Simulation summary

## Co4AgTa in F-43m, no. 216
PBEsol results
remark: without LO-TO splitting
highest zone-center phonon: 391 cm-1